Simulation summary

## phosphorus interstitial in the subsurface region of Ir(100), P coverage of 1.7 atoms/nm², most favorable site at most 2.15 Å beneath the surface
RPBE on rescaled rev-vdW-DF2 geometries results
remark: the same calculation in rev-vdW-DF2 missed its lab check on pure metals; the real surface reconstructs, unlike this one; a host atom moved far off its site; reference state: not fully relaxed
energy relative to the P adatom: 2.86 eV